Simulation summary

With r2SCAN with HSE06 band edges, we obtain for Be incorporated on the B sublattice in AgHg<sub>2</sub>BS<sub>4</sub> (Pmn2<sub>1</sub>) (in the growth that favours it most) an E<sub>form</sub> at the VBM (q = +3) of 1.38 eV, an E<sub>form</sub> at the VBM (q = +2) of 0.91 eV, an E<sub>form</sub> at the VBM (q = +1) of 0.60 eV and an E<sub>form</sub> at the VBM (q = -1) of 1.39 eV.
With DFT-r2SCAN, we obtain for Y<sub>2</sub>CuO<sub>4</sub> (100) (Cmce) (a half-occupied layer of CuO<sub>2</sub> termination above Y) a magnetic moment within the atomic spheres of the uppermost Cu atoms of 0.42 μ_B.
Calculations on the (110) surface of Sc2IrO6 (P42/mnm) (ending in O over 2 O) with DFT-r2SCAN yield an electron work function of 6.48 eV.
With r2SCAN+rVV10, we obtain for BeSiSb<sub>2</sub> (110) (I-42d) (Sb termination above BeSi) a surface LUMO depth below the bulk conduction band minimum of 0.50 eV and an isotropic part of the surface stress tensor (positive for tension) of 0.6 N/m.
Calculations on NbPd<sub>2</sub>Te<sub>3</sub> (P2<sub>1</sub>/m) with r2SCAN+rVV10 yield an E<sub>exfol</sub> of 25.2 meV/Å^2, an exfoliation energy E<sub>exf</sub> of 91 meV atom⁻¹, a monolayer density of states at the Fermi level of 0.30 per eV per atom, a monolayer WF of 4.92 eV and a single-layer thickness (outermost atoms, center to center) of 4.06 Å.
With DFT-r2SCAN, we obtain for a dilute Zn impurity in CaPdSi (P2<sub>1</sub>/c) (remark: it replaces Si; with a chemical potential of -0.62 eV for the replaced atom) a solution energy referenced to the solute's elemental chemical potential of -0.08 eV.
With DFT-r2SCAN, we obtain for BiSc6S4 (Cmcm) a closest Sc–S contact distance of 2.49 Å and a closest Bi–Sc contact distance of 2.96 Å.
With DFT-HSE06, we obtain for CuTi<sub>2</sub>O<sub>2</sub>(PO<sub>4</sub>)<sub>2</sub> (10-2) (P2<sub>1</sub>/c) (O termination above Ti, from the bulk band edges) an electron affinity χ of 4.54 eV.